Computed values

HSE06 on r2SCAN geometries run on amorphous In-Ga-Zn oxide (In:Ga:Zn = 3:1:1), In atom (bonded to 5 O; 3.89 Å from the defect) at an O vacancy (charge +2; the missing O was bonded to 2 In and 1 Ga; nearest metals Ga at 1.8 Å, In at 2.0 Å, In at 2.5 Å, In at 3.4 Å and Zn at 3.5 Å) (remark: such values missed their lab check, which had only other elements; a learned potential made the glass; includes a lasting rearrangement of the glass) finished: quadrupole coupling C_Q of ¹¹⁵In = 207 MHz
optB88-vdW//rev-vdW-DF2 run on decomposition of surface-bound MoO2Br2 to surface-bound MoOBr2 and O on Mo(321) with 6.3 coadsorbed Br atoms per nm², 1.11 nm² surface supercell (remark: the same calculation in rev-vdW-DF2 missed its lab check on clean surfaces' barriers; the layer rearranges into a higher form than its reference, and a lower one may exist) finished: activation barrier from the adsorbed reactant = 0.52 eV, energy of the transition state relative to the gas-phase reactant = -2.89 eV, energy of the transition state less that on the clean surface, both relative to the gas = 3.27 eV
rev-vdW-DF2 run on BCl3 adsorbed at the bare (110) facet of RuO2, non-dissociative adsorption, θ = 0.85 nm⁻² (remark: the same calculation in r2SCAN+rVV10 missed its lab check; at best metastable, as a reacted form is lower in r2SCAN+rVV10) finished: adsorption energy (negative if bound) = -1.59 eV
PW6B95-D3(BJ)//ωB97X-D3(BJ) run on gas-phase abstraction Pt(CH3)2(cod) + F → Pt(cyclo[CH2CH2CHCHCH2CHCHCH])(CH3)2 + HF, cod: 1,5-cyclooctadiene (remark: the same calculation in ωB97M-V missed its lab check on transition metals' reaction enthalpies) finished: reaction enthalpy at 298 K = -195.2 kJ/mol
r2SCAN+rVV10 run on fluorinated rutile SnO2(110), with 9.3 F per nm², reaction Sn* + 4 F* + Zn(C2H5)2(g) → Sn vacancy + SnF3(C2H5)(g) + ZnF(C2H5)(g) at a top Sn atom (originally bonded to 5 O and 1 F), 1.29 nm² cell (remark: this method missed its lab check on which materials etch; sensitive to the slab's thickness) finished: overall reaction energy per atom removed = 4.94 eV
HSE06 on r2SCAN geometries run on amorphous In-Ga oxide (In:Ga = 1:2), O atom (bonded to 1 In and 2 Ga; 2.94 Å from the defect) at interstitial H (charge +1; as a hydroxyl; nearest metals In at 2.5 Å, In at 2.5 Å, In at 2.7 Å, Ga at 2.7 Å and Ga at 2.7 Å) (remark: such values missed their lab check; a learned potential made the glass) finished: quadrupole coupling C_Q of ¹⁷O = 5.48 MHz
LAK on r2SCAN geometries run on a-Ga-Zn-O (cation ratio Ga:Zn = 1:2), O atom (bonded to 1 Ga and 2 Zn at 1.82 to 1.96 Å), pristine structure from quench run 4 (remark: such values missed their lab check; a learned potential made the glass) finished: quadrupole coupling C_Q of ¹⁷O = 4.60 MHz
ωB97M-V//ωB97X-D3(BJ) run on gas-phase silyl group transfer between PtCl2(CO)2 and Si2Cl6 producing Pt(SiCl3)Cl(CO)2 and SiCl4 (remark: not checked against measurements) finished: activation enthalpy at 298 K (from separated reactants, singlet path) = 182.8 kJ/mol